Calculated properties

[r2SCAN meta-GGA] Ag3Au4La2 (001) surface (space group Fmmm, orthorhombic), 7.2 Å film: surface energy = 0.85 J/m²
[MACE-MPA-0 (machine-learned potential)] CuInPdTi (110) surface (space group F-43m, cubic), 8.9 Å film: surface energy = 1.23 J/m²
[HSE06 hybrid DFT] BaF6Os (11-20) surface (space group R-3m, rhombohedral), 3.8 Å film: surface energy = 0.20 J/m²
[HISS] B2Cr3 (101) surface (space group P4/mbm, tetragonal), 8.9 Å film (remark: doubtful: it includes the strain energy of another functional's geometry): surface energy = 4.15 J/m²